DFT results

With DFT-PBE, we obtain for the (001) surface of α-MgH2 (P42/mnm) (9.0 Å film) an extent of the slab's atomic coordinates along the surface normal of 7.760 Å and a shortest interatomic distance of 1.834 Å.